Simulation summary

1. BaCuSn [P-6m2, #187]: DFT (PBEsol) direction-averaged ρλ 17.45 10⁻¹⁶ Ω m², ab-plane ρ × λ 12.80 10⁻¹⁶ Ω m², ρλ along the c-axis 64.04 10⁻¹⁶ Ω m², Poisson's ratio (Voigt–Reuss–Hill average) 0.350, longitudinal sound speed in the polycrystalline material 3.262 km/s, transverse acoustic velocity v_T in polycrystalline form 1.568 km/s